Calculated properties

At the PET-OMat-S (machine-learned potential) level, substitutional Ni on the Co site in tetragonal ScCo$_{2}$Si$_{2}$ in I4/mmm (1 in 10) shows a substitutional energy of 0.06 eV. According to PET-OMAD-S (machine-learned potential), substitutional Si on the P site in rhombohedral Al$_{2}$NP in R3m (1 in 7) has a substitutional energy of 2.11 eV. At the DFT-PBEsol level, Cd substituting for Al (site 1 of 4) in CuAl7 in C2/m (1 in 21) shows a substitutional energy of 0.65 eV. At the DFT-PBEsol level, substitutional Bi on the As site in Nb$_{2}$CAs MAX phase in P6$_{3}$/mmc (1 in 8) shows a substitutional energy of 2.30 eV. At the DFT-PBEsol level, Al substituting for Si (site 1 of 3) in SnSi3Ge4 in Cm (1 in 12) shows a substitutional energy of 0.25 eV. At the PET-OMAD-S (machine-learned potential) level, Nb substituting for W in ZrW2 in Fd-3m (1 in 16) shows a substitutional energy of 0.35 eV. According to DFT (LDA), Si substituting for Al (next to 8 Al and 4 Cu) in Cu2Al5 in P-1 (1 in 25) has a substitutional energy of 0.46 eV. At the RPBE level, substitutional Pb on the Sc site (next to 4 S and 2 Se) in a sheet of Sc$_{4}$S$_{3}$Se$_{3}$ (1 in 8) (remark: doubtful: it includes the strain energy of another functional's geometry) shows a substitutional energy of 4.12 eV. According to PBE+D3(BJ), Zn substituting for Ga in chalcopyrite CuGaSe2 in I-42d (1 in 8) (remark: doubtful: it includes the strain energy of another functional's geometry) has a substitutional energy of 0.24 eV. According to PBE+D3, substitutional I on the Br site in orthorhombic Cs$_{4}$Cl$_{3}$Br in Pmmm (1 in 4) (remark: doubtful: it includes the strain energy of another functional's geometry) has a substitutional energy of 0.55 eV. At the DFT-PBEsol level, substitutional Ge on the Sb site in orthorhombic Ga$_{2}$AlAs$_{2}$Sb in Pmn2$_{1}$ (1 in 4) (remark: doubtful) shows a substitutional energy of 0.51 eV. At the DFT-PBE level, substitutional P on the N site (next to 6 Mo) in trigonal NbMoCN in P3m1 (1 in 8) shows a substitutional energy of 1.13 eV. According to DFT-PBE, Au substituting for Ag in LaAgPbSb in P4/nmm (1 in 8) has a substitutional energy of -0.45 eV. At the vdW-DF-C09 level, W substituting for Ta in TaTi3Si4 in Pmmm (1 in 4) (remark: doubtful: it includes the strain energy of another functional's geometry) shows a substitutional energy of 0.68 eV. According to r²SCAN+rVV10, Fe substituting for Co in TaCo2 in Fd-3m (1 in 16) (remark: doubtful: it includes the strain energy of another functional's geometry) has a substitutional energy of 0.11 eV. According to PET-MAD-S 1.6 (machine-learned potential), substitutional Ba on the Rb site in cubic RbCsPtI$_{6}$ in F$\bar{4}$3m (1 in 4) has a substitutional energy of -2.41 eV. At the DFT-PBEsol level, Br substituting for S (site 1 of 3) in SnGeS3Se in P1 (1 in 18) shows a substitutional energy of 0.38 eV. According to DFT-PBE, substitutional Na on the Pb site in fluorite-type PbF$_{2}$ (1 in 8) has a substitutional energy of 0.98 eV. At the DFT-PBE level, substitutional Pb on the Sb site in hexagonal Ge$_{2}$Sb$_{2}$Te$_{5}$ (1 in 8) (remark: doubtful: it includes the strain energy of another functional's geometry) shows a substitutional energy of -0.43 eV. At the r²SCAN+D3(BJ)-ATM level, substitutional P on the C site (site 1 of 6) in trigonal TaSiC$_{2}$ in P3m1 (1 in 24) shows a substitutional energy of 0.49 eV. According to PET-OMat-S (machine-learned potential), substitutional In on the Ga site in tetragonal ZnAlGaSe$_{4}$ in I$\bar{4}$ (1 in 5) has a substitutional energy of 0.18 eV. According to vdW-DF-cx, Sn substituting for Nb in SbNbS4 in P-6m2 (1 in 4) (remark: doubtful: it includes the strain energy of another functional's geometry) has a substitutional energy of 3.48 eV. At the r²SCAN+D3(BJ) level, substitutional Si on the Al site in tetragonal BAlN$_{2}$ in P$\bar{4}$m2 (under -1% of biaxial strain in the (001) plane (on the ordered crystal's own axes), 1 in 8) (remark: doubtful: it includes the strain energy of another functional's geometry) shows a substitutional energy of 2.38 eV. At the r²SCAN+rVV10 level, Fe substituting for Si in Al2GeSiO7 in Cm (1 in 4) (remark: doubtful: it includes the strain energy of another functional's geometry) shows a substitutional energy of 6.58 eV. At the RPBE level, Sb substituting for Te in SnGeSeTe in R3m (1 in 7) (remark: doubtful: it includes the strain energy of another functional's geometry) shows a substitutional energy of 0.85 eV. According to DFT-PBEsol, a Si-on-Al substitution (Si_Al) (site 2 of 2) in Al₂GaInO₆ in R3 (1 out of 8) has a substitutional energy of 2.85 eV. According to PET-OMat-S (machine-learned potential), a Zn-on-Al substitution (Zn_Al) in Al₂GaInN₄ in P4̄2m (1 out of 8) has a substitutional energy of 3.54 eV. According to RPBE, substitutional Fe on the Al site (site 3 of 6) in triclinic Mn$_{4}$Al$_{11}$ (1 in 22) (remark: doubtful: it includes the strain energy of another functional's geometry) has a substitutional energy of 0.59 eV. At the PBE+D3(BJ) level, Nb substituting for Hf in HfZrTiSe6 in P3m1 (1 in 4) shows a substitutional energy of 1.73 eV. At the optB86b-vdW level, substitutional vanadium on the Hf site in hexagonal HfB$_{2}$ (1 in 8) (remark: doubtful: it includes the strain energy of another functional's geometry) shows a substitutional energy of 1.59 eV. At the SCAN level, substitutional P on the C site (site 1 of 2) in 4H-SiC in P6$_{3}$mc (1 in 16) (remark: doubtful: it includes the strain energy of another functional's geometry) shows a substitutional energy of 3.05 eV. According to DFT-PBEsol, As substituting for Ge (site 4 of 5) in Ge5Si9 in R3m (1 in 15) has a substitutional energy of 0.55 eV.